Simulation summary

Calculations on BaSnO2 (P21/c) with HSE06 yield a theoretical band gap of 2.15 eV.